First-principles data

| Compound | Space group | Case | Functional | Remark | Result |
|---|---|---|---|---|---|
| RuOF | P3m1 | - | r²SCAN+rVV10 | - | largest local magnetic moment (spin contribution) 0.597 μ_B |
| Br<sub>4</sub>O<sub>4</sub>Sc<sub>3</sub>V | Fmm2 | - | HSE06+D3(BJ) | - | largest local magnetic moment (spin contribution) 1.873 μ_B |
| EuSeSnTe | R-3m | - | AM05+U+SOC | - | largest local magnetic moment (spin contribution) 6.725 μ_B; highest atom-resolved orbital moment m<sub>L</sub> in absolute value 0.020 μ_B |
| In2MnSnS4 | I-42m | - | r²SCAN+rVV10 | - | largest local magnetic moment (spin contribution) 4.348 μ_B |
| Br<sub>6</sub>HOs | C2/m | pressurized to 8 GPa | TASK | - | largest local magnetic moment (spin contribution) 1.718 μ_B |
| rutile VO2 | P42/mnm | - | optB86b-vdW+U | doubtful: the run may have ended in a false, metastable or unconverged electronic or spin state | largest local magnetic moment (spin contribution) 1.177 μ_B |
| FeRbTe<sub>2</sub> | C2/c | - | LDA | - | largest local magnetic moment (spin contribution) 2.986 μ_B |
| Cu2SnSiO6 | Pmm2 | +1.5% shear strain between [100] and [010] | N12 | not the ground state | largest local magnetic moment (spin contribution) 0.578 μ_B; E<sub>strained</sub> − E<sub>unstrained</sub> 0.194 meV atom⁻¹; shear stress τ 0.322 GPa |
| Br<sub>3</sub>IO<sub>2</sub>V<sub>2</sub> | P1 | - | rVV10 | - | largest local magnetic moment (spin contribution) 0.777 μ_B |
| Na2NiO2 | P-3m1 | - | EV93 | - | largest local magnetic moment (spin contribution) 1.148 μ_B |
| GaGdO<sub>3</sub> | R-3c | - | PBEsol | - | largest local magnetic moment (spin contribution) 6.858 μ_B |
| Cl<sub>6</sub>KMnSc | P312 | - | PBEsol+SOC | - | largest local magnetic moment (spin contribution) 4.436 μ_B; highest atom-resolved orbital moment m<sub>L</sub> in absolute value 0.003 μ_B |
| ScSbCr2O6 | R3 | - | LDA | not the ground state | largest local magnetic moment (spin contribution) 2.983 μ_B |
| Br<sub>6</sub>Cs<sub>2</sub>KMo | Fm-3m | at the lattice parameters of Cs<sub>2</sub>KMoCl<sub>6</sub> | HSE06 | - | largest local magnetic moment (spin contribution) 2.338 μ_B |
| CuInMn<sub>2</sub>S<sub>4</sub> | I-42m | - | TASK | - | largest local magnetic moment (spin contribution) 4.388 μ_B |
| AlFeLa<sub>2</sub>O<sub>6</sub> | I4/m | - | HSE06 | not the ground state | largest local magnetic moment (spin contribution) 4.146 μ_B |